Calculated properties

HSE06 hybrid DFT gives the Ti–Cl complex (Ti_Si–Cl_C) in 4H-silicon carbide (S = 1/2 defect in 4H, Q = 0, occupying C_k and Si_k, ~Cs symmetry) (remark: the ground state is unsure) a net spin on all the C atoms of 0.10 electrons, a net spin on all the Cl atoms of 0.03 electrons, a net spin on all the Si atoms of 0.10 electrons and a net spin on all the Ti atoms of 0.77 electrons.

r2SCAN meta-GGA gives an O atom (bonded to 2 In and 1 Ga; 3.30 Å from the defect) at an O vacancy with one H 4.1 Å away (charge -1; as H on metal; the missing O was bonded to 2 Ga and 1 Zn; the metals nearest to the vacant site are In at 2.0 Å, In at 2.1 Å, In at 2.4 Å, Ga at 2.8 Å and Ga at 3.5 Å) in amorphous InGaZnO4 (remark: such values missed their lab check; a learned potential made the glass; it may ionize in a larger cell; metals trap two of the electrons, and in HSE06 such forms are almost never as stable as charge +1) a quadrupole coupling C_Q of ¹⁷O of 5.30 MHz and a field-gradient asymmetry η of 0.37.

rev-vdW-DF2 gives CH₃CH₂I on Rh(111) with 1.3 hfac nm⁻² preadsorbed (1.57 nm² cell, hfac: hexafluoroacetylacetonate) a net Bader charge on the adsorbate of 0.38 e, a work function change on adsorption of -0.62 eV and a highest harmonic wavenumber of the adsorbate of 3038 cm-1.

DD-r²SCAN gives interstitial Ru in diamond cubic Si [Fd-3m] (net spin 1 μB at charge +1 and 2 μB at charge 0) (remark: such values missed their lab check) a relaxation energy (charge +1, from the geometry of charge 0) of 0.02 eV, a Huang Rhys factor (charge +1, from the geometry of charge 0) of 1.1, an effective phonon energy (charge +1, along the +1/0 configuration coordinate) of 22 meV, a relaxation energy (charge 0, from the geometry of charge +1) of 0.02 eV, a Huang Rhys factor (charge 0, from the geometry of charge +1) of 1.1 and an effective phonon energy (charge 0, along the +1/0 configuration coordinate) of 22 meV.

PBEsol on r²SCAN geometries predicts that Bi diffusing by the vacancy mechanism in Ti₅Si₃ (pentatitanium trisilicide) [P6₃/mcm, hexagonal] (at a Ti lattice site with a paired Ti vacancy, rich limits bounded by the pure elements or by spontaneously forming vacancies, no competing compounds included) (remark: the same calculation in r2SCAN missed its lab check; diffusion in real samples may be far faster) has an activation energy of diffusion with equilibrium vacancies (Ti-rich) of 5.08 eV and an activation energy of diffusion with equilibrium vacancies (Si-rich) of 3.73 eV.

r²SCAN+rVV10 gives an O vacancy near the interface of orthorhombic HfO₂(100) on amorphous SiO₂ (3.0 Å into the orthorhombic HfO2 from interface 1, total charge 0, reaction: among the atoms of the O vacancy + H2, a step that breaks Hf-H and forms Hf-H and Hf-H) (remark: one path at one site in one model; not checked against measurements) an energy of the final state relative to the neutral site alone and H2 in the gas of -1.25 eV.

LAK on r²SCAN geometries gives an H atom (neighbours In at 1.74 Å (which has 4 O); nearest O at 2.71 and 2.75 Å) at an O vacancy with one H 2.5 Å away (charge -1; as H on metal; the missing O was bonded to 3 In and 1 Ga; the metals nearest to the vacant site are Ga at 1.6 Å, In at 2.1 Å, In at 2.2 Å, In at 2.4 Å and In at 3.6 Å) in amorphous multicomponent oxide with In, Ga and Zn cations in a mole ratio of 10:1:1 (remark: such values missed their lab check, which had only other elements; a learned potential made the glass; the structure isn't a minimum in HSE06; metals trap two of the electrons, and in HSE06 such forms are almost never as stable as charge +1) a quadrupole coupling C_Q of ²H of 0.059 MHz and a field-gradient asymmetry η of 0.02.

HSE06 hybrid DFT predicts that the vacancy–Be complex (V_Sb–Be_Ga) in cubic gallium antimonide (global-minimum configuration found for each charge state) (remark: a charge isn't stable at this strain; not checked against measurements) has a change in formation energy at -2% biaxial strain in the (001) plane in the most favourable orientation (charge +2, Fermi level at the valence band top) of 246 meV and a change in formation energy at -1% strain under uniaxial stress along [110] in the most favourable orientation (charge +2, Fermi level at the valence band top) of 143 meV.

HSE06 hybrid DFT gives the vacancy–P complex (V_Si–P_Si) in α-quartz silica (total magnetization (μB): 1 for q = -2, 0 for q = -3, metastable minimum for q = -3) (remark: one charge is never the lowest (negative U); an unsure charge correction) a transition level above valence band (-2/-3) of 5.35 eV and a transition level below conduction band (-2/-3) of 2.47 eV.

PBEsol ΔSCF on r²SCAN+rVV10 geometries predicts that a surface Ga atom (bonded to 3 N, and to C of the adsorbate; 0.1 Å above the adsorbate-free surface's top heavy atom; one of 2 alike) beside reacted AlMe3 (split into CH3Al (on Ga and N) and 2 × CH3 (on Ga)) on bare GaN(10-10) (coverage 1.01 per nm²) (remark: its lab check passed, but had no case like this; its calibration, in a metal, may not carry over; other products may be lower) has a core-level Ga 2p3/2 binding energy (from the vacuum level of the adsorbate-free surface, calibrated to one measured line) of 1121.52 eV.

RPBE//rev-vdW-DF2 gives the reaction AlH3(N(CH3)3)* → AlH3* + N(CH3)3* on Al-terminated RuAl(100) precovered with 3.1 (Cp) per nm² (1.61 nm² cell) (remark: no saddle, and the path may rise further) an energy of the proposed path's top relative to the gas-phase reactant of 0.50 eV.

r²SCAN+rVV10//rev-vdW-DF2 predicts that AlI₃(a) → AlI₂(a) + I(a) on Al-terminated Al₃Ti(110) predosed to a coverage of 10.0 Cl atoms/nm² (simulation cell of 1.4 nm² in the surface plane) (remark: the same calculation in rev-vdW-DF2 missed its lab check on clean surfaces' barriers; the layer has a lower arrangement that the search missed; the surface itself rearranges; may include the slab's own magnetism; may include a further rebuilding of the surface) has an energy of the transition state relative to the gas-phase reactant of 0.46 eV.

DD-r²SCAN predicts that Ga on Hf's site next to Y on Zr's site in HfZrO4 [Pc] (an ordered alloy, in its lowest form at each charge) (remark: not checked against measurements) has a lowest principal value of the elastic dipole (positive if it expands the crystal) (charge 0) of 5.8 eV, a middle principal value of the elastic dipole (positive if it expands the crystal) (charge 0) of 13.7 eV and a highest principal value of the elastic dipole (positive if it expands the crystal) (charge 0) of 16.3 eV.

r²SCAN+rVV10 gives the band of the twist of SiH2 bonded to Ge and Si (mixed with the rock of SiH3 bonded to Si; wag of SiH2 bonded to Ge and Si; one mode per cell) at the reacting site after the step Si2H6(g) → Si2H5* + H* (at neighbouring atoms of two dimers in one row (bare Ge and bare Ge)) on clean, 2×1-reconstructed (001) face of germanium (lateral cell size 2.6 nm²) (remark: not checked against measurements; the product may have lower forms) an infrared intensity (per cell, field normal to the surface) of 6.4 km/mol.

rev-vdW-DF2 gives an ordered monolayer of the carboxylic acid C7H6O2 (R-COOH → RCOO* + H*, R = phenyl, H* on a surface anion) on clean rutile TiO₂(110) slab (molecular coverage 5.23 nm⁻², 2 per periodic cell) (remark: this kind of calculation missed its lab check; sensitive to the slab's thickness; such tilts were far too large; not every molecule is bonded to the surface; protons moved, so the layer isn't quite the equation's product) a mean tilt of the tails from the surface normal of 1 degrees.

harmonic transition-state theory on r²SCAN+rVV10//rev-vdW-DF2 gives the reaction SiCl3N(CH3)2* → N(CH3)2* + SiCl3* on Mo/Si-terminated tetragonal MoSi2(110) (remark: the same calculation in rev-vdW-DF2 missed its lab check on barriers; only an estimate, as no saddle converged) a log10 of the forward rate constant in s⁻¹ (200 °C) of 4.4, a log10 of the forward rate constant in s⁻¹ (300 °C) of 6.1, a log10 of the forward rate constant in s⁻¹ (400 °C) of 7.2, a log10 of the backward rate constant in s⁻¹ (300 °C, per site at unit coverages) of 4.0 and a log10 of the reaction probability per collision from the gas (300 °C) of -0.1.